DFT results

Q: What does DFT (r2SCAN) give for YPd2Ga2 (I4/mmm)?
A: The interband contribution to ε2 at 3 eV is 7.3 and the interband contribution to ε2 at 5 eV is 7.6.